Task: estimate the PBE result for the (11-20) surface of Al4BiAs2Sb (space group R3m) (6.4 Å film).
Answer: mean distance to the nearest neighbour 2.536 Å, distance between the film's outermost nuclei 5.166 Å and shortest distance between two atoms 2.447 Å

Task: estimate the PBEsol result for the (0 1 0) surface of ScAlN2 (space group C2/m, no. 12) (4.5 Å thick film).
Answer: mean distance to the nearest neighbour 1.985 Å, distance between the film's outermost nuclei 3.042 Å and shortest distance between two atoms 1.911 Å